[DFT (PBEsol)] Mo₄RhPt (F4̄3m, No. 216): DOS within ~0.2 eV of EF = 0.818 states/eV per atom
[MS-PBEl] V₂MoAl (P4₂/mmc, No. 131), -1% uniaxial strain along [110]: calculated bandgap energy = 0.0 eV